Calculated properties

formula & system & method & remark & Fermi-level-independent charge state within the band gap of Si [e] \\
\hline
O vacancy with added H and OH near the interface of Si4O5N2 on Si(001) & 0.3 Å from interface 1 on the amorphous Si$_{4}$O$_{5}$N$_{2}$ side & HISS & one site in one model; shallow levels aren't counted; a lower structure may be missing; its depth differs with its charge & 0.00 \\
Si dangling bond (backed by two O and one Si) with added Cl near the interface of SiO2 on Si(111) & 1.4 Å from interface 1 on the amorphous SiO$_{2}$ side & HISS & one site in one model; shallow levels aren't counted; a lower structure may be missing & 0.00 \\
P_Si in the vicinity of the Si$_{2}$N$_{2}$O/Si(001) interface & Si side of interface 1, d = 3.5 Å & r²SCAN & one site in one model; shallow levels aren't counted; includes a wider rearrangement of the stack & 1 \\
an O vacancy near the interface of Hf0.5Zr0.5O2/SiO2 on Si(001) & 0.9 Å into the amorphous SiO2 from interface 2, the first interface of SiO2 with Hf0.5Zr0.5O2, at a site bonded to 1 Si + 1 Zr & HSE06 & one site in one model; shallow levels aren't counted; includes a wider rearrangement of the stack & 2 \\